Simulation summary

| crystal | symmetry | system | method | remark | result |
|---|---|---|---|---|---|
| GaN | P63mc, No. 186 | wurtzite-type, pure shear stress on (0001) along [1-100] added to a fixed isotropic tension of 2 GPa, cell otherwise relaxed, stress and strain taken from the prestressed state | r2SCAN | - | relative volume change at 21% shear strain -0.9 %; relative volume change at 24.5% shear strain -1.3 %; relative volume change at 28% shear strain -1.8 %; relative volume change at 31.5% shear strain -2.3 %; relative volume change at 33.4% shear strain -2.6 %; relative volume change at 35% shear strain -2.8 % |
| MoSi2 | I4/mmm, No. 139 | C11b-type, [100] compression, transverse and shear stresses relaxed | r2SCAN | - | relative volume change at 0.8% compressive strain -0.5 %; relative volume change at 2% compressive strain -1.2 %; relative volume change at 4% compressive strain -2.4 %; relative volume change at 6% compressive strain -3.6 %; relative volume change at 8% compressive strain -4.8 %; relative volume change at 10% compressive strain -5.7 % |
| TaN | P-6m2, No. 187 | WC-type phase, hydrostatically compressed to 4 GPa, then stretched along [0001], other stresses kept at their preload values, stress and strain measured from the preloaded state | r2SCAN | past the first instability in r2SCAN | volume strain ε_V in tension at ε = 32.5% 26.8 %; volume strain ε_V in tension at ε = 35% 29.1 %; volume strain ε_V in tension at ε = 37.5% 30.9 % |
| WSi2 | I4/mmm, No. 139 | C11b-type, stress-relaxed [100] tensile test, constant hydrostatic P = 4 GPa, stress and strain referenced to the unstretched crystal at P | r2SCAN | past the first instability in r2SCAN | volume strain ε_V in tension at ε = 15% 8.9 %; volume strain ε_V in tension at ε = 16.2% 9.2 %; volume strain ε_V in tension at ε = 17.5% 8.9 % |
| Al | Fm-3m, No. 225 | uniaxial strain ⊥ (111), zero transverse strain | r2SCAN | - | volume strain ε_V in tension at ε = 1.2% 1.2 %; volume strain ε_V in tension at ε = 3% 3.0 %; volume strain ε_V in tension at ε = 6% 6.0 %; volume strain ε_V in tension at ε = 9% 9.0 %; volume strain ε_V in tension at ε = 12% 12.0 %; volume strain ε_V in tension at ε = 15% 15.0 % |
| Al2O3 | R-3c, No. 167 | corundum phase, [2-1-10] compression, transverse and shear stresses relaxed | r2SCAN | - | relative volume change at 12% compressive strain -3.7 %; relative volume change at 13% compressive strain -3.2 %; relative volume change at 14% compressive strain -0.4 % |
| Rh | Fm-3m, No. 225 | (110)[001] shear loading, all other σ_ij = 0 | r2SCAN | run without spin, though a magnetic state lies lower at the highest stress; past the first instability in r2SCAN | relative volume change at 31.5% shear strain 9.0 % |
| AlN | P63mc | ordered alloy with Ca on 1 of 8 Al sites, wurtzite structure, neutral Al7CaN8 cell of symmetry Cm, in shear on (10-10) along [-12-10], other stresses relaxed | r2SCAN | the cell distorts with no load, and only one orientation of that was followed | relative volume change at 21% shear strain -2.2 %; relative volume change at 21.9% shear strain -2.5 %; relative volume change at 22.8% shear strain -2.9 %; relative volume change at 24.5% shear strain -5.3 % |
| Ir | Fm-3m, No. 225 | stretched along [100] with all other stress components relaxed to a constant 4 GPa hydrostatic pressure, stress and strain in excess of their hydrostatic values | r2SCAN | - | volume strain ε_V in tension at ε = 1% 0.4 %; volume strain ε_V in tension at ε = 2.5% 1.1 %; volume strain ε_V in tension at ε = 5% 2.4 %; volume strain ε_V in tension at ε = 7.5% 3.7 %; volume strain ε_V in tension at ε = 10% 5.0 % |
| Ta | Im-3m, No. 229 | (110)[1-10] shear loading, all other σ_ij = 0 | r2SCAN | - | relative volume change at 11.2% shear strain 0.4 %; relative volume change at 11.8% shear strain 0.4 %; relative volume change at 14% shear strain 0.6 % |
| CoSi2 | Fm-3m, No. 225 | C1 (fluorite) structure, balanced biaxial tensile strain in (110), out-of-plane lattice spacing relaxed | r2SCAN | past the first instability in r2SCAN | volume strain ε_V at 6% in-plane biaxial strain 4.7 %; volume strain ε_V at 8% in-plane biaxial strain 5.5 %; volume strain ε_V at 10% in-plane biaxial strain 6.9 %; volume strain ε_V at 12% in-plane biaxial strain 8.4 %; volume strain ε_V at 13.5% in-plane biaxial strain 9.4 %; volume strain ε_V at 13.8% in-plane biaxial strain 9.4 % |
| InP | F-43m, No. 216 | (001)[100] shear loading, all other σ_ij = 0 | r2SCAN | - | relative volume change at 21% shear strain -0.4 %; relative volume change at 24.5% shear strain -0.7 %; relative volume change at 28% shear strain -1.1 %; relative volume change at 29.8% shear strain -1.6 % |
| Si | Fd-3m, No. 227 | tensile loading in the [100] direction, uniaxial stress state | r2SCAN | - | volume strain ε_V in tension at ε = 1% 0.5 %; volume strain ε_V in tension at ε = 2.5% 1.2 %; volume strain ε_V in tension at ε = 5% 2.5 %; volume strain ε_V in tension at ε = 7.5% 3.9 %; volume strain ε_V in tension at ε = 10% 5.4 %; volume strain ε_V in tension at ε = 12.5% 7.0 % |
| C | Fd-3m, No. 227 | [111] compression with full transverse and shear relaxation | r2SCAN | - | relative volume change at 0.8% compressive strain -0.7 %; relative volume change at 2% compressive strain -1.8 %; relative volume change at 4% compressive strain -3.6 %; relative volume change at 6% compressive strain -5.3 %; relative volume change at 8% compressive strain -7.0 %; relative volume change at 10% compressive strain -8.7 % |
| LiTaO3 | R3c, No. 161 | LiNbO3-type, (01-12)[01-1-1] shear, other stress components relaxed | r2SCAN | - | relative volume change at 1.4% shear strain 0.2 %; relative volume change at 3.5% shear strain 0.3 %; relative volume change at 7% shear strain 0.7 %; relative volume change at 10.5% shear strain 1.2 %; relative volume change at 12.2% shear strain 1.4 %; relative volume change at 14% shear strain 1.6 % |
| SiO2 | P3121 | α-quartz structure, in tension along [2-1-10], other stresses relaxed | r2SCAN | - | volume strain ε_V in tension at ε = 1% 0.7 %; volume strain ε_V in tension at ε = 2.5% 1.8 %; volume strain ε_V in tension at ε = 5% 3.6 %; volume strain ε_V in tension at ε = 7.5% 5.2 %; volume strain ε_V in tension at ε = 10% 6.4 %; volume strain ε_V in tension at ε = 12.5% 7.5 % |